Computed values

Calculations on bis(tert-butylimido)bis(dimethylamido)molybdenum adsorbed on a full inhibitor layer of acetylacetone (enol) (bound by Hacac + OH* → C5H7O2* + H2O; 3.6 per nm²) on a-Al2O3 with an OH site density of 7.2 sites/nm² (surface cell area 1.11 nm²) with transition-state theory on r2SCAN+rVV10 (remark: not checked against measurements; crowded by its periodic images; one patch of a glass that a learned potential made; the slab has a lower form; with estimated vibrations) yield a log10[k_des,mol (s⁻¹)] at 150 °C of 11.6.
With DFT (r2SCAN), we obtain for an O atom (bonded to 1 In and 3 Zn at 1.93 to 2.20 Å) in amorphous mixed oxide of indium, gallium and zinc in the atomic proportions 5:1:6 (quenched sample no. 2, free of defects) (remark: such values missed their lab check; a learned potential made the glass) a nuclear quadrupole coupling constant C_Q of ¹⁷O of -2.31 MHz and an asymmetry parameter η of the electric field gradient tensor of 0.44.
With ωB97X-D3(BJ), we obtain for the pre-reaction complex of the gas-phase ligand exchange RhCl3 + Al(C2H5)3 → Rh(C2H5)Cl2 + Al(C2H5)2Cl (singlet state) an additional inter-reactant Rh–Al bond distance of 2.33 Å, a Mayer bond order for the additional inter-reactant Rh-Al bond of 0.57, an additional inter-reactant Rh–C bond distance of 2.33 Å, a Mayer bond order for the additional inter-reactant Rh-C bond of 0.42 and a q_Hirshfeld (first reactant fragment) of -0.36 e.
Calculations on the gas-phase dissociative ionization e⁻ + GaMe(NCO) → Ga(NCO) + CH3⁺ + 2 e⁻ with PBE0-D3(BJ)//ωB97X-D3(BJ) (remark: not checked against measurements) yield a thermodynamic threshold energy at 0 K of 10.96 eV.